Calculated properties

With DFT-HSE06, we obtain for PbGe2Cl6 (C2/m) (ε_[100] = -2%, uniaxial) a calculated band gap of 3.71 eV.